Calculated properties

formula	symmetry	case	functional	remark	conduction-band effective mass [m₀]	experiment
antiperovskite Ca3NBi	Pm-3m, #221	-	PBE	doubtful: the gap is so narrow that the bands may be inverted	0.11	-
orthorhombic ordered Sn0.75Si0.25O2	Pmmm, #47	-	PBE	-	0.19	-
rhombohedral LiTaO3	R-3c, #167	at a pressure of 12 GPa	r²SCAN	-	0.68	-
cubic SrLaZnSbO6	F-43m, #216	-	PBE	-	0.26	-
monoclinic ordered CsGeCl1.5Br1.5	Cm, #8	-	PBE	-	0.24	-
tetragonal Lu2ScAlO6	I4/m, #87	at a pressure of 16 GPa	r²SCAN	-	0.82	-
ordered Cd0.75Zn0.25F2	-	sheet	AM05	-	0.60	-
tetragonal BaMoS4	I4_1/a, #88	-	TPSS	-	1.21	-
rhombohedral LaY3O6	R3, #146	-1.2% equibiaxial strain in (0001)	PBE	-	0.56	-
K3ZnCl5	I4/mcm	-	LDA	-	0.42	-
hexagonal WSnS4	P-6m2, #187	-	LAK	doubtful: the gap is so narrow that the bands may be inverted	0.62	-
InAsO4	P3121	+2.4% biaxial strain in the (0001) plane	PBEsol	-	0.39	-
cubic MgO	Fm-3m, #225	-2.4% equibiaxial strain in (001)	PBE	-	0.35	-
cubic ordered AlP0.5As0.5	F-43m, #216	-	PBEsol	-	0.31	-
monoclinic Al4GeO8	C2/m, #12	-	r²SCAN	-	0.43	-
Na4H3F	Pm-3m	-0.5% uniaxial strain along [110]	PBEsol	-	0.46	-
In2O3	R-3	+5.4% shear strain between [0001] and [11-20]	r²SCAN	-	0.21	unstrained In2O3 (Ia-3): electron mass = 0.3 m_e (density-of-states)
monoclinic GdInGa2O6	Cm, #8	-	PBE	-	0.25	-
monoclinic LaYSc2O6	Pm, #6	at a pressure of 3 GPa	PBE	doubtful	1.15	-
CuCrO2	C2/m	-	PBEsol+U	-	0.84	-
trigonal HfSi4C5	P3m1, #156	-	optB88-vdW	-	0.65	-
rhombohedral ScInO3	R32, #155	-	mBJ	-	0.48	-
orthorhombic AgCuO	Cmcm, #63	+3% (100) biaxial strain, out-of-plane dimension fixed	PBEsol	-	5.28	-
tetragonal SnZrO3	P4mm, #99	-	rVV10	-	0.35	-